We ran r2SCAN on AgAsSe<sub>2</sub> (space group R-3m, No. 166) and found that its crystallographic density D<sub>x</sub> is 6.59 g/cc, its decomposition energy ΔE<sub>d</sub> (compound minus competing phases) is 69 meV atom⁻¹ and its E<sub>coh</sub> is 2.78 eV atom⁻¹. When Hg<sub>24</sub>Cd<sub>8</sub>BTe<sub>32</sub> (space group Cm, No. 8) (spin-paired calculation) is calculated with r2SCAN+rVV10, the crystallographic density D<sub>x</sub> is 7.32 g/cc, the E<sub>coh</sub> is 1.97 eV atom⁻¹ and the D(E<sub>F</sub>) is 0.089 per eV per atom.